Calculated properties

- bare Ir(111) surface, ordered monolayer of the carboxylic acid C7HF5O2 (R-COOH → RCOO* + ½ H2, R = pentafluorophenyl): rev-vdW-DF2 (remark: this kind of calculation missed its lab check) SAM packing density with the lowest energy per adsorbate (2.62 vs 3.14 vs 3.93) 3.93 molecules/nm²
- bare rutile TiO2(110), ordered monolayer of the carboxylic acid C11H5F17O2 (R-COOH → RCOO* + H*, R = 1H,1H,2H,2H-perfluorodecyl, H* on a surface anion): BEEF-vdW on rev-vdW-DF2 geometries (remark: this kind of calculation missed its lab check; sensitive to the slab's thickness; at one density or more, protons moved, so the layer isn't quite the equation's product) SAM packing density with the lowest energy per adsorbate (2.09 vs 2.61 vs 3.49) 2.09 molecules/nm²
- bare Rh(111) surface, ordered monolayer of the phosphonic acid C12H27O3P (R-PO(OH)2 → RPO3H* + ½ H2, R = dodecyl): rev-vdW-DF2 (remark: this kind of calculation missed its lab check) SAM packing density with the lowest energy per adsorbate (3.22 vs 4.02 vs 4.6) 4.60 molecules/nm²
- rutile GeO2, clean (110) surface, ordered monolayer of the thiol C4H10S (R-SH → RS* + H*, R = butyl, H* on a surface anion): r2SCAN+rVV10 on rev-vdW-DF2 geometries (remark: this kind of calculation missed its lab check; sensitive to the slab's thickness; at one density or more, not every molecule is bonded to the surface; at one density or more, protons moved, so the layer isn't quite the equation's product) SAM packing density with the lowest energy per adsorbate (2.8 vs 3.74 vs 4.2) 2.80 molecules/nm²